Calculated properties

compound & system & functional & remark & result \\
\hline
gaseous CrO2(OiPr)2⁺ & doublet, cation of: diisopropoxodioxochromium & ωB97X-D3(BJ) & the ion is at best metastable & lowest Hirshfeld spin population on one isopropoxo ligand 0.00; highest Hirshfeld spin population on one isopropoxo ligand 0.96 \\
gas-phase adduct of Ta(CH$_{3}$O)$_{3}$F$_{2}$ with CH$_{3}$OH preceding protonolysis to Ta(CH$_{3}$O)$_{4}$F and HF & spin-zero state & ωB97X-D3(BJ) & - & tantalum–fluorine distance for the bond that the reaction cleaves 1.95 Å; MBO of the Ta–F bond that breaks in the reaction 0.85; hydrogen–oxygen distance for the bond that the reaction cleaves 0.97 Å; MBO of the H–O bond that breaks in the reaction 0.93; tantalum–oxygen distance for the bond that the reaction forms 2.31 Å; bond order (Mayer) of the Ta–O bond formed on going from reactants to products 0.34 \\